splitting of Ta(CO)2* into Ta(CO)* and CO* on the TaSi2(10-12) surface with silicon as the outermost layer by optB88-vdW//rev-vdW-DF2 (remark: the same calculation in rev-vdW-DF2 missed its lab check; the barrier may be too low, as DFT didn't follow the whole path) → activation energy from the adsorbed reactant 0.53 eV
the reaction CH3CHOH* → CH3CHO* + H* on W(110) by r2SCAN+rVV10//rev-vdW-DF2 (remark: the same calculation in rev-vdW-DF2 missed its lab check) → activation energy from the adsorbed reactant 0.52 eV
Ti(NH2)F(ads) → Ti(NH2)(ads) + F(ads) on TiN(100) with mixed N/Ti termination by RPBE//rev-vdW-DF2 → activation energy from the adsorbed reactant 1.62 eV
AlCl3I* ⟶ AlCl2I* + Cl* at the Al-terminated (110) facet of γ-phase TiAl by r2SCAN+rVV10//rev-vdW-DF2 (remark: the same calculation in rev-vdW-DF2 missed its lab check; only an estimate, as no saddle converged; the slab's lower magnetic state isn't used) → activation energy from the adsorbed reactant 0.67 eV